Relaxed structures from a DFT study of B on Si's site at the Si core of the Frank partial of vacancy type in SiC (P63mc)

They can include metastable forms and reference structures, such as a clean host or a free molecule. Learned potentials proposed many of the starting structures, and made any amorphous part.

The defect in the dipole's cell (BC360Si359, charge -1), relaxed in r2SCAN:
720
Lattice="15.9459 -19.0004 0.0069 16.0182 19.0004 0.1043 0 0 12.3107" pbc="T T T"
Si 19.475 -8.43 0.046
C 14.196 -6.49 0.047
C 21.253 -8.993 0.051
Si 24.798 -8.032 0.066
C 19.483 -6.542 0.064
Si 15.983 -5.929 0.061
Si 21.239 -5.854 0.069
C 16.031 -4.058 0.09
C 21.257 -3.989 0.083
C 10.709 -3.711 0.062
Si 17.797 -3.434 0.092
Si 12.549 -3.337 0.092
Si 22.997 -3.289 0.078
C 17.873 -1.562 0.119
C 23.163 -1.389 0.089
Si 16.134 -0.933 0.135
Si 21.35 -0.899 0.095
C 21.185 0.917 0.09
Si 24.404 1.282 0.136
Si 19.494 1.552 0.116
C 8.986 2.864 0.116
C 14.289 3.411 0.146
C 19.478 3.425 0.112
Si 10.731 3.747 0.145
Si 21.241 3.985 0.095
Si 16.029 4.057 0.131
C 10.687 5.606 0.11
Si 7.117 5.749 0.065
C 21.272 5.848 0.092
C 16.008 5.931 0.109
Si 12.457 6.377 0.11
Si 17.771 6.57 0.101
C 7.128 7.657 0.064
C 12.467 8.256 0.093
C 17.768 8.463 0.086
Si 10.659 8.687 0.085
Si 15.991 9.079 0.087
C 10.662 10.568 0.07
C 12.69 -1.512 0.168
Si 10.979 -0.871 0.223
C 16.119 0.932 0.163
Si 14.385 1.55 0.187
C 11.04 0.918 0.281
Si 9.22 1.023 0.39
Si 6.353 0.229 1.224
C 7.998 -3.322 1.408
Si 4.456 -2.308 1.426
C 4.491 -0.358 1.353
Si 0.79 0.323 1.446
C 16.786 -16.752 1.485
C 18.619 -14.199 1.526
C 13.236 -14.039 1.517
Si 15.032 -13.488 1.525
Si 20.407 -13.516 1.55
C 15.042 -11.569 1.548
C 9.729 -11.113 1.527
Si 13.282 -10.83 1.543
C 7.945 -8.395 1.507
Si 11.513 -8.153 1.543
C 6.165 -5.679 1.481
Si 7.97 -5.229 1.466
C 2.628 -2.903 1.457
Si 22.186 1.502 1.521
C 6.348 2.286 1.481
Si 2.664 2.878 1.478
C 20.402 -11.586 1.575
Si 18.609 -10.993 1.563
C 18.6 -9.094 1.579
C 13.265 -8.935 1.558
C 23.925 -8.743 1.603
Si 16.831 -8.455 1.575
Si 22.12 -8.298 1.595
C 16.846 -6.565 1.597
C 22.121 -6.431 1.605
C 11.519 -6.27 1.557
Si 18.614 -5.931 1.605
Si 13.339 -5.834 1.587
Si 23.869 -5.697 1.605
C 18.651 -4.059 1.626
C 13.398 -3.984 1.627
C 23.852 -3.879 1.608
Si 15.183 -3.418 1.633
Si 20.404 -3.392 1.626
Si 9.817 -3.014 1.604
Si 25.495 -2.944 1.609
C 29.113 -2.932 1.594
C 20.5 -1.531 1.647
Si 24.242 -1.04 1.646
C 30.901 -0.305 1.573
Si 27.203 0.529 1.602
C 27.384 2.52 1.6
Si 29.194 3.026 1.602
Si 8.036 3.308 1.629
C 22.089 3.353 1.624
Si 23.889 3.732 1.617
C 8.028 5.219 1.616
C 23.937 5.604 1.631
C 18.641 5.93 1.641
Si 25.747 5.982 1.617
Si 9.776 6.1 1.641
Si 15.125 6.537 1.645
Si 20.419 6.498 1.633
C 9.797 7.984 1.626
Si 7.982 8.379 1.606
C 15.122 8.424 1.629
C 20.418 8.384 1.621
Si 23.994 8.711 1.619
Si 13.328 8.945 1.628
Si 18.657 9.073 1.622
C 13.318 10.845 1.612
C 18.642 10.974 1.608
Si 11.509 11.307 1.607
Si 22.203 11.409 1.606
Si 16.858 11.633 1.608
C 11.495 13.221 1.599
C 16.841 13.555 1.594
Si 13.217 14.093 1.597
Si 18.638 14.172 1.585
Si 14.973 16.756 1.578
C 15.276 -1.554 1.672
Si 13.549 -0.916 1.705
Si 18.741 -0.932 1.657
C 25.279 0.535 1.71
C 13.563 0.926 1.736
C 18.71 0.932 1.69
Si 16.968 1.562 1.697
C 11.676 3.322 1.695
C 16.895 3.439 1.67
Si 13.408 3.991 1.682
Si 18.645 4.052 1.656
C 13.37 5.843 1.652
C 9.948 -1.181 1.791
Si 11.825 1.507 1.793
C 8.762 -0.071 2.039
C 7.281 -0.563 2.608
Si 7.18 -2.514 2.902
Si 3.565 0.305 2.928
C 14.051 -16.69 3.033
Si 15.877 -16.097 3.032
Si 8.846 -7.857 3.045
C 8.832 -5.955 3.022
Si 5.313 -4.951 3.013
C 5.345 -3.005 2.974
C 1.72 -0.325 2.974
C 3.587 2.238 3.008
Si 5.403 2.909 3.029
C 15.917 -14.171 3.058
Si 17.714 -13.554 3.068
Si 12.373 -13.318 3.059
C 17.719 -11.635 3.096
C 12.375 -11.399 3.077
Si 15.943 -10.968 3.09
Si 21.265 -10.881 3.122
Si 10.632 -10.581 3.068
C 15.937 -9.073 3.108
C 21.254 -8.992 3.128
C 10.599 -8.686 3.075
Si 14.178 -8.368 3.101
Si 19.475 -8.43 3.124
Si 24.799 -8.032 3.144
C 14.197 -6.489 3.123
C 19.484 -6.542 3.141
C 24.802 -6.162 3.145
Si 15.984 -5.928 3.138
Si 21.24 -5.856 3.145
Si 10.66 -5.576 3.095
Si 26.522 -5.253 3.145
C 10.708 -3.711 3.139
Si 23.003 -3.307 3.148
C 26.499 -3.326 3.144
Si 28.168 -2.327 3.135
C 23.169 -1.427 3.148
C 28.107 -0.269 3.122
Si 29.976 0.354 3.12
B 24.964 1.312 3.108
C 24.671 2.882 3.143
Si 26.549 3.284 3.145
C 5.383 4.873 3.081
Si 7.117 5.749 3.143
C 7.128 7.657 3.142
C 10.663 10.568 3.147
C 21.305 10.841 3.146
C 15.974 10.982 3.15
Si 14.174 11.556 3.149
Si 19.539 11.583 3.144
C 14.147 13.496 3.138
C 19.529 13.504 3.127
Si 15.928 14.189 3.132
C 15.905 16.117 3.118
Si 17.727 16.75 3.1
C 16.032 -4.059 3.167
C 21.26 -3.992 3.159
Si 17.798 -3.433 3.167
Si 12.548 -3.338 3.17
C 17.876 -1.562 3.192
C 12.688 -1.512 3.245
Si 16.136 -0.935 3.209
Si 21.394 -0.9 3.179
C 16.125 0.929 3.231
C 21.429 0.937 3.211
Si 19.618 1.554 3.208
C 8.986 2.864 3.193
C 14.292 3.41 3.222
C 19.504 3.419 3.194
Si 10.731 3.747 3.222
Si 21.265 3.967 3.181
Si 16.033 4.056 3.206
C 26.582 5.211 3.157
C 10.687 5.606 3.187
C 21.282 5.836 3.17
C 16.009 5.931 3.186
Si 23.081 6.308 3.155
Si 12.456 6.378 3.187
Si 17.772 6.568 3.177
C 23.079 8.19 3.156
C 12.467 8.256 3.17
C 17.768 8.462 3.163
Si 10.659 8.687 3.163
Si 21.324 8.946 3.156
Si 15.992 9.078 3.164
Si 10.978 -0.871 3.3
Si 14.39 1.55 3.26
C 11.038 0.917 3.357
Si 9.219 1.022 3.467
Si 6.353 0.229 4.303
C 4.491 -0.358 4.432
Si 7.97 -5.229 4.543
C 7.998 -3.322 4.485
C 2.628 -2.903 4.535
Si 4.456 -2.308 4.504
Si 0.791 0.323 4.528
C 25.306 0.522 4.498
C 16.786 -16.752 4.565
C 18.619 -14.199 4.603
C 13.237 -14.038 4.595
Si 15.033 -13.487 4.6
Si 20.407 -13.516 4.628
C 15.043 -11.569 4.624
C 9.729 -11.112 4.605
Si 18.609 -10.993 4.641
Si 13.283 -10.829 4.619
C 13.265 -8.935 4.632
C 7.945 -8.395 4.584
Si 11.513 -8.153 4.619
C 11.519 -6.27 4.633
C 6.165 -5.679 4.559
Si 24.252 -1.054 4.633
Si 27.22 0.529 4.641
C 6.348 2.286 4.559
Si 2.665 2.878 4.557
C 20.403 -11.586 4.652
C 18.6 -9.094 4.657
C 23.925 -8.743 4.681
Si 16.831 -8.454 4.653
Si 22.12 -8.299 4.672
C 16.847 -6.565 4.674
C 22.121 -6.431 4.683
Si 18.614 -5.931 4.681
Si 13.339 -5.834 4.664
Si 23.87 -5.699 4.685
C 18.652 -4.058 4.701
C 13.398 -3.985 4.704
C 23.853 -3.881 4.687
Si 15.183 -3.418 4.71
Si 20.405 -3.391 4.698
Si 9.816 -3.014 4.681
Si 25.5 -2.953 4.683
C 29.114 -2.932 4.676
C 15.275 -1.554 4.746
C 20.504 -1.529 4.714
Si 18.744 -0.932 4.727
C 30.904 -0.305 4.657
C 18.728 0.932 4.739
C 27.387 2.521 4.684
Si 29.197 3.027 4.682
Si 8.036 3.308 4.707
C 16.899 3.439 4.743
C 22.096 3.352 4.74
Si 23.893 3.741 4.682
Si 18.648 4.05 4.732
C 8.028 5.22 4.694
C 23.939 5.608 4.678
C 13.369 5.843 4.729
C 18.642 5.928 4.716
Si 25.75 5.984 4.7
Si 9.776 6.1 4.719
Si 15.125 6.537 4.721
Si 20.42 6.497 4.706
C 9.797 7.984 4.704
Si 7.982 8.379 4.683
C 15.122 8.424 4.706
C 20.418 8.384 4.696
Si 23.994 8.711 4.694
Si 13.328 8.945 4.706
Si 18.657 9.073 4.698
C 13.318 10.845 4.69
C 18.642 10.974 4.686
Si 11.509 11.306 4.685
Si 22.203 11.409 4.683
Si 16.858 11.633 4.686
C 11.495 13.221 4.679
C 16.841 13.555 4.672
Si 13.217 14.093 4.676
Si 18.638 14.172 4.663
Si 14.974 16.756 4.659
Si 13.549 -0.916 4.779
C 13.562 0.926 4.806
Si 16.977 1.562 4.753
C 11.676 3.322 4.771
Si 13.408 3.991 4.757
C 9.947 -1.182 4.869
Si 11.825 1.507 4.868
Si 22.206 1.507 4.887
C 8.761 -0.071 5.116
C 7.281 -0.563 5.686
Si 7.18 -2.514 5.98
Si 3.564 0.305 6.007
Si 24.478 1.285 6.029
C 14.046 -16.692 6.113
Si 15.874 -16.098 6.11
C 15.915 -14.172 6.136
Si 17.713 -13.555 6.146
Si 12.383 -13.299 6.138
Si 10.636 -10.578 6.146
Si 8.846 -7.857 6.123
C 8.832 -5.955 6.1
Si 5.313 -4.951 6.091
C 5.345 -3.005 6.052
C 1.72 -0.325 6.054
C 3.587 2.237 6.086
Si 5.403 2.908 6.107
C 17.718 -11.635 6.173
C 12.386 -11.385 6.156
Si 15.942 -10.969 6.168
Si 21.265 -10.881 6.199
C 15.936 -9.073 6.185
C 21.253 -8.993 6.206
C 10.6 -8.684 6.152
Si 14.178 -8.368 6.178
Si 19.475 -8.43 6.201
Si 24.798 -8.033 6.223
C 14.196 -6.49 6.2
C 19.483 -6.542 6.218
C 24.8 -6.163 6.224
Si 15.983 -5.929 6.215
Si 21.239 -5.855 6.222
Si 10.661 -5.576 6.172
Si 26.519 -5.254 6.224
C 16.032 -4.058 6.243
C 21.258 -3.989 6.234
C 10.708 -3.711 6.217
Si 17.798 -3.433 6.242
Si 12.549 -3.338 6.247
Si 22.999 -3.295 6.22
C 26.491 -3.326 6.224
Si 28.157 -2.328 6.212
C 23.169 -1.396 6.206
C 28.062 -0.27 6.195
Si 29.96 0.356 6.197
C 24.712 3.101 6.225
Si 26.549 3.322 6.229
C 5.383 4.873 6.159
C 26.608 5.246 6.235
Si 7.117 5.749 6.22
C 21.275 5.845 6.249
Si 23.079 6.305 6.228
C 7.128 7.657 6.22
C 23.079 8.188 6.23
C 12.467 8.256 6.248
C 17.768 8.463 6.239
Si 10.659 8.687 6.241
Si 21.324 8.946 6.232
Si 15.992 9.079 6.241
C 10.663 10.568 6.225
C 21.305 10.841 6.223
C 15.974 10.982 6.227
Si 14.174 11.556 6.227
Si 19.539 11.582 6.221
C 14.147 13.496 6.216
C 19.529 13.504 6.205
Si 15.928 14.189 6.21
C 15.904 16.117 6.197
Si 17.727 16.75 6.179
C 17.874 -1.561 6.263
C 12.689 -1.512 6.321
Si 16.135 -0.933 6.282
Si 21.361 -0.903 6.267
C 16.123 0.932 6.293
Si 14.388 1.55 6.329
Si 19.527 1.551 6.309
C 8.986 2.864 6.27
C 14.29 3.411 6.297
C 19.487 3.423 6.277
Si 10.731 3.747 6.299
Si 21.249 3.982 6.272
Si 16.031 4.056 6.28
C 10.687 5.606 6.265
C 16.009 5.931 6.261
Si 12.456 6.377 6.264
Si 17.771 6.569 6.252
Si 10.979 -0.871 6.377
C 11.038 0.918 6.433
C 21.245 0.919 6.353
Si 9.22 1.023 6.544
Si 6.353 0.229 7.38
C 4.492 -0.358 7.51
C 16.783 -16.753 7.642
C 6.165 -5.678 7.636
Si 7.97 -5.229 7.621
C 7.998 -3.321 7.563
C 2.628 -2.903 7.614
Si 4.456 -2.308 7.582
Si 0.784 0.323 7.605
C 6.348 2.285 7.636
Si 2.663 2.878 7.634
C 18.618 -14.2 7.681
C 13.235 -14.038 7.673
Si 15.031 -13.489 7.679
Si 20.406 -13.516 7.705
C 15.043 -11.57 7.702
C 20.402 -11.586 7.73
C 9.731 -11.105 7.683
Si 18.608 -10.994 7.718
Si 13.286 -10.824 7.698
C 18.599 -9.094 7.734
C 13.266 -8.932 7.712
Si 16.83 -8.455 7.731
C 7.944 -8.395 7.661
Si 22.119 -8.299 7.75
Si 11.513 -8.152 7.697
C 11.519 -6.269 7.711
Si 13.339 -5.834 7.742
Si 24.216 -1.077 7.745
C 30.888 -0.306 7.734
C 25.232 0.484 7.661
Si 27.159 0.533 7.722
Si 18.638 14.172 7.741
Si 14.968 16.756 7.736
C 23.925 -8.743 7.759
C 16.844 -6.567 7.752
C 22.118 -6.432 7.76
Si 18.611 -5.933 7.759
Si 23.864 -5.697 7.762
C 18.646 -4.062 7.778
C 13.398 -3.984 7.781
C 23.84 -3.878 7.764
Si 15.184 -3.417 7.787
Si 20.398 -3.399 7.778
Si 9.817 -3.014 7.759
Si 25.49 -2.955 7.764
C 29.108 -2.93 7.753
C 15.276 -1.553 7.822
C 20.485 -1.545 7.795
Si 18.726 -0.933 7.806
C 18.655 0.929 7.827
Si 16.936 1.563 7.836
C 27.367 2.52 7.759
Si 29.184 3.023 7.76
Si 8.036 3.308 7.784
C 11.675 3.322 7.848
C 16.885 3.441 7.821
C 22.084 3.359 7.812
Si 23.876 3.782 7.771
Si 13.407 3.991 7.833
Si 18.634 4.057 7.811
C 8.028 5.219 7.771
C 23.932 5.636 7.767
C 13.369 5.843 7.806
C 18.637 5.934 7.794
Si 25.752 5.993 7.777
Si 9.776 6.1 7.796
Si 15.125 6.537 7.798
Si 20.416 6.505 7.785
C 9.797 7.984 7.782
Si 7.982 8.379 7.761
C 15.122 8.424 7.783
C 20.417 8.389 7.774
Si 23.994 8.711 7.772
Si 13.328 8.945 7.783
Si 18.656 9.075 7.775
C 13.318 10.845 7.768
C 18.641 10.975 7.763
Si 11.509 11.307 7.763
Si 22.202 11.409 7.76
Si 16.858 11.633 7.763
C 11.494 13.221 7.757
C 16.841 13.556 7.75
Si 13.215 14.094 7.754
C 9.949 -1.181 7.947
Si 13.549 -0.915 7.856
C 13.562 0.927 7.881
Si 11.825 1.507 7.944
Si 22.133 1.503 7.935
C 8.763 -0.071 8.194
C 7.282 -0.563 8.764
C 5.346 -3.006 9.13
Si 7.181 -2.514 9.057
C 1.716 -0.325 9.13
Si 3.563 0.305 9.084
C 14.04 -16.692 9.189
Si 15.87 -16.099 9.187
C 15.914 -14.173 9.214
Si 17.712 -13.556 9.224
Si 12.379 -13.303 9.215
C 12.384 -11.386 9.233
Si 15.943 -10.969 9.246
Si 10.636 -10.576 9.224
C 10.6 -8.682 9.231
Si 8.846 -7.858 9.201
C 8.832 -5.955 9.178
Si 10.661 -5.576 9.25
Si 5.313 -4.951 9.168
Si 24.39 1.27 9.232
C 3.586 2.237 9.163
Si 5.403 2.908 9.185
C 5.383 4.872 9.236
C 17.718 -11.636 9.251
Si 21.265 -10.881 9.277
C 15.936 -9.074 9.263
C 21.253 -8.993 9.284
Si 14.178 -8.367 9.257
Si 19.474 -8.431 9.279
Si 24.797 -8.031 9.301
C 14.196 -6.489 9.279
C 19.481 -6.544 9.296
C 24.797 -6.16 9.301
Si 15.982 -5.929 9.293
Si 21.237 -5.858 9.301
Si 26.517 -5.253 9.303
C 16.03 -4.059 9.321
C 21.252 -3.996 9.314
C 10.709 -3.71 9.295
Si 17.795 -3.435 9.322
Si 12.55 -3.337 9.325
Si 22.988 -3.298 9.305
C 26.487 -3.328 9.302
Si 28.148 -2.324 9.29
C 17.867 -1.564 9.345
C 23.144 -1.404 9.302
Si 21.339 -0.902 9.339
C 28.036 -0.267 9.275
Si 29.942 0.356 9.275
C 8.987 2.864 9.348
C 24.692 3.093 9.301
Si 26.531 3.312 9.304
C 19.473 3.426 9.35
Si 21.237 3.988 9.344
C 26.601 5.241 9.313
C 10.688 5.606 9.343
Si 7.117 5.749 9.298
C 16.006 5.933 9.34
C 21.271 5.852 9.325
Si 23.074 6.317 9.313
Si 12.457 6.377 9.343
Si 17.769 6.572 9.332
C 7.127 7.656 9.297
C 23.076 8.196 9.311
C 12.467 8.256 9.326
C 17.767 8.465 9.317
Si 10.659 8.687 9.319
Si 21.322 8.95 9.312
Si 15.991 9.079 9.319
C 10.662 10.569 9.303
C 21.304 10.843 9.301
C 15.973 10.983 9.305
Si 14.173 11.556 9.304
Si 19.539 11.583 9.299
C 14.146 13.497 9.293
C 19.529 13.505 9.282
Si 15.927 14.189 9.287
C 15.902 16.118 9.274
Si 17.725 16.75 9.256
C 12.691 -1.511 9.4
Si 16.129 -0.933 9.363
C 16.101 0.931 9.38
C 21.173 0.916 9.39
Si 14.376 1.551 9.411
Si 19.48 1.553 9.372
C 14.285 3.411 9.376
Si 10.732 3.747 9.377
Si 16.024 4.058 9.36
Si 10.981 -0.871 9.455
C 11.042 0.918 9.511
Si 9.222 1.023 9.622
Si 6.353 0.229 10.457
C 7.999 -3.321 10.641
C 4.491 -0.358 10.587
C 16.783 -16.753 10.719
C 13.234 -14.039 10.75
C 7.944 -8.395 10.741
C 6.165 -5.678 10.714
Si 7.97 -5.229 10.699
C 2.628 -2.903 10.69
Si 4.456 -2.308 10.659
Si 0.782 0.323 10.681
C 6.348 2.285 10.714
Si 2.663 2.877 10.711
C 18.618 -14.2 10.759
Si 15.03 -13.49 10.757
Si 20.406 -13.517 10.783
C 15.043 -11.57 10.78
C 20.402 -11.586 10.808
C 9.731 -11.106 10.76
Si 18.608 -10.994 10.796
Si 13.285 -10.825 10.775
C 18.599 -9.094 10.813
C 13.266 -8.932 10.79
C 23.925 -8.743 10.837
Si 16.83 -8.455 10.808
Si 22.119 -8.299 10.828
Si 11.513 -8.152 10.775
C 16.844 -6.567 10.83
C 22.118 -6.432 10.839
C 11.519 -6.269 10.79
Si 18.611 -5.933 10.838
Si 13.339 -5.834 10.82
Si 23.863 -5.695 10.84
C 23.839 -3.877 10.844
Si 9.818 -3.014 10.837
Si 25.485 -2.947 10.84
C 29.106 -2.929 10.829
Si 24.207 -1.065 10.844
C 30.884 -0.306 10.809
C 25.229 0.487 10.837
Si 27.152 0.528 10.825
C 27.366 2.517 10.836
Si 29.182 3.022 10.836
Si 23.868 3.776 10.847
C 8.029 5.219 10.849
C 23.931 5.634 10.849
Si 7.982 8.379 10.839
C 13.318 10.845 10.845
C 18.641 10.975 10.841
Si 11.509 11.307 10.841
Si 22.202 11.409 10.839
Si 16.858 11.633 10.841
C 11.494 13.222 10.834
C 16.841 13.556 10.827
Si 13.214 14.094 10.831
Si 18.638 14.172 10.818
Si 14.966 16.756 10.812
C 18.645 -4.063 10.858
C 13.398 -3.984 10.86
Si 15.184 -3.417 10.866
Si 20.397 -3.4 10.857
C 15.277 -1.552 10.905
C 20.481 -1.548 10.875
Si 13.55 -0.915 10.937
Si 18.723 -0.932 10.886
C 18.638 0.928 10.904
Si 22.131 1.493 10.886
Si 16.926 1.563 10.917
Si 8.037 3.308 10.862
C 11.675 3.322 10.928
C 16.881 3.442 10.9
C 22.076 3.361 10.873
Si 13.407 3.991 10.914
Si 18.631 4.058 10.887
C 13.37 5.843 10.885
C 18.636 5.935 10.872
Si 25.75 5.991 10.854
Si 9.777 6.1 10.874
Si 15.125 6.537 10.878
Si 20.415 6.505 10.864
C 9.797 7.984 10.859
C 15.122 8.424 10.862
C 20.417 8.39 10.853
Si 23.993 8.71 10.853
Si 13.328 8.945 10.861
Si 18.656 9.075 10.854
C 9.95 -1.181 11.024
C 13.563 0.927 10.968
Si 11.825 1.507 11.026
C 8.763 -0.071 11.272
C 7.282 -0.563 11.841
Si 7.18 -2.514 12.135
Si 5.313 -4.951 12.246
C 5.346 -3.005 12.207
C 1.718 -0.325 12.205
Si 3.564 0.305 12.16
C 3.587 2.237 12.24
C 14.044 -16.692 12.265
Si 15.873 -16.099 12.264
C 15.914 -14.172 12.292
Si 17.712 -13.555 12.302
Si 12.38 -13.302 12.292
C 17.718 -11.636 12.329
C 12.385 -11.387 12.31
Si 15.942 -10.969 12.324
Si 10.635 -10.579 12.302
C 15.936 -9.073 12.342
C 10.6 -8.684 12.309
Si 14.178 -8.369 12.335
Si 8.846 -7.857 12.279
C 8.832 -5.955 12.256
Si 10.661 -5.576 12.328
Si 5.403 2.908 12.262
C 5.383 4.873 12.314
C 15.904 16.117 12.349
Si 17.726 16.75 12.332
Si 21.265 -10.881 12.355
C 24.8 -6.163 12.377
Si 26.518 -5.252 12.379
C 26.488 -3.324 12.377
Si 28.153 -2.326 12.369
C 28.053 -0.27 12.361
Si 29.953 0.356 12.355
C 24.705 3.101 12.375
Si 26.54 3.314 12.375
C 26.605 5.242 12.39
Si 23.078 6.302 12.396
C 23.079 8.187 12.393
Si 21.323 8.945 12.391
C 21.305 10.84 12.38
C 15.974 10.982 12.383
Si 14.174 11.556 12.381
Si 19.539 11.582 12.377
C 14.147 13.496 12.37
C 19.529 13.504 12.36
Si 15.928 14.189 12.364
